Cu₂Tl₂STe₃ [#5] / HSE06 / formation energy -0.24 eV atom⁻¹
Cr₂MoMn [#166] / r²SCAN (remark: doubtful) / formation energy 0.11 eV atom⁻¹
Ba₄Co₂Ag₂CN [#139] / MACE-MPA-0 (machine-learned potential) / formation energy -0.13 eV atom⁻¹
Pt₄GaSn [#123] / MS-PBEl / formation energy -0.42 eV atom⁻¹
InAlSSe [#6] / r2SCAN+rVV10 (remark: doubtful: it includes the strain energy of another functional's geometry) / formation energy -0.79 eV atom⁻¹
Ba₂Sb₃AsBi₂ [#1] / vdW-DF-cx (remark: doubtful: it includes the strain energy of another functional's geometry) / formation energy -0.49 eV atom⁻¹
CoNi2Si6 [P-3m1] / r²SCAN / formation energy -0.41 eV atom⁻¹
Ba₄PbTe₅ [#139] / rev-vdW-DF2 / formation energy -1.55 eV atom⁻¹
PdCu₃ [#25] / revTPSS (remark: doubtful: it includes the strain energy of another functional's geometry) / formation energy -0.05 eV atom⁻¹
Au₃Ag₂ [#139] / r2SCAN+SOC (remark: doubtful: it includes the strain energy of another functional's geometry) / formation energy -0.07 eV atom⁻¹
AgAuS [#11] / SevenNet-l3i5+D3(BJ) (machine-learned potential) / formation energy -0.01 eV atom⁻¹
NaBaHgAs [#216] / PBEsol / formation energy -0.63 eV atom⁻¹